DFT results

With PBEsol, we obtain for rock-salt PbSe(0 0 1) surface (slab thickness = 6.1 Å) a valence band maximum below the vacuum level of 4.4 eV.
Calculations on monoclinic Na2Bi2S3Te(0 1 0) surface (Cm, #8) (slab thickness = 6.3 Å) with LDA yield a valence band maximum below the vacuum level of 4.8 eV.
With LAK, we obtain for an isolated sheet of WSSe (remark: doubtful) a valence band maximum below the vacuum level of 5.2 eV.
Calculations on trigonal InGa2As3(11-20) surface (P3m1, #156) (slab thickness = 4.1 Å) with PBEsol yield a valence band maximum below the vacuum level of 5.2 eV.